Computed values

formula & space group & system & functional & net spin moment [μB per atom] \\
\hline
Fe2Ni3 & - & (001) film, about 13 Å thick ({110} on the underlying cubic axes), with Co for the outermost Ni & AM05 & 1.69 \\
MnCo2ZnF8 & Pm & - & DFT-PBEsol & 0.92 \\
FePtNi$_2$ & Pmmm & - & LDA (VWN) & 1.05 \\
VNbO$_4$ & Imm2 & - & DFT-PBE & 0.33 \\
HfNbV$_2$O$_8$ & Pmmm & - & DFT-r2SCAN & 0.25 \\
orthorhombic CrVO4 & Cmcm & (110) surface, 9.3 Å film & DFT-PBE & 0.50 \\
L10 NiFe & - & (1 1 0) face, 10.7-Å-thick slab & DFT-PBEsol & 1.70 \\
CrMnAs$_2$ & - & slab cut parallel to the (010) plane, approximately 12 Å thick, indexed in the ordered unit cell, with V on the outermost Cr sites & DFT-r2SCAN & 1.20 \\